{"formula": "CHCCCCH* dissociation into CHCCC* and CH* on Mo(110)", "xc": "harmonic transition-state theory on rev-vdW-DF2", "remark": "this method missed its lab check on barriers", "log10 kf(200 °C) in s⁻¹": 8.0, "log10 kf(300 °C) in s⁻¹": 9.0, "log10 kf(400 °C) in s⁻¹": 9.6, "log10 of the backward rate constant in site⁻¹ s⁻¹ at 300 °C and unit coverages": 2.0}
{"formula": "reaction HCOOH* → HCO* + OH* on Ru(0001) precovered with 1.9 (EtCp) per nm²", "case": "1.59 nm² cell", "xc": "harmonic transition-state theory on RPBE//rev-vdW-DF2", "log10 kf(200 °C) in s⁻¹": 6.7, "log10 kf(300 °C) in s⁻¹": 7.7, "log10 kf(400 °C) in s⁻¹": 8.4}